Computed values

Within r2SCAN, Sc$_2$ZrH$_6$ (I4/mmm) is found to have a reaction energy for H$_2$ evolution of 2.03 eV per molecule and a first-stage gravimetric H$_2$ release capacity of 1.08 %.